According to DFT (PBEsol), ordered Ge0.5Si2.5N4 (R-3m) (under an applied pressure of 6 GPa) has an a-axis lattice constant of 5.506 angstrom, a c-axis lattice parameter of 13.55 angstrom, a density ρ of 4.552 g/cm^3, an average nearest-neighbor distance ⟨dNN⟩ of 1.809 angstrom, a d_min(Ge–first shell) of 1.946 angstrom and a longest center-to-vertex distance in the Ge coordination polyhedron of 1.946 angstrom.

At the HSE06@PBE level, an atomically thin sheet of I3Sb (in-plane strain: +0.8%, biaxial) shows an ionization potential of 6.61 eV.

At the DFT-LDA level, BaCo3O6Sr2 (C2) (remark: doubtful) shows a near-Fermi-level density of states (DOS, window half-width ≈ 0.4 eV) of 0.668 states/eV per atom.

At the DFT (PBE) level, rock-salt PbS (+1.5% equibiaxial strain in (001)) shows a density ρ of 7.172 g/cm^3, an average nearest-neighbor distance ⟨dNN⟩ of 2.988 angstrom, a d_min(S–first shell) of 2.988 angstrom, a longest center-to-vertex distance in the S coordination polyhedron of 3.045 angstrom and an εzz (z normal to the (001) plane) of -0.390 %. Experimentally, unstrained PbS (cubic, Fm-3m) has a density of 7.6 g/cm³ (298 K).

According to DFT-LDA, MgTe (F-43m) has an average electron effective mass of 0.16 m₀.

At the LAK level, O4SiTi (P-42_1m) shows a calculated Eg (direct) of 2.116 eV.

According to DFT (PBEsol), AgAl2Mn (P4/mmm) (lattice fixed to that of Al2MnCu) has a near-Fermi-level density of states (DOS, window half-width ≈ 0.2 eV) of 0.527 states/eV per atom, an average Fermi velocity of 3.369 10⁵ m/s, a spin polarisation in the vicinity of the Fermi level of -61.47 % and a highest spin magnetic moment among all atomic sites of 1.428 μB.

According to PBEsol+U, Ba3Ti2SnO9 (Cmmm) (at 10 GPa) (remark: doubtful) has an average electron effective mass of 1.30 m₀.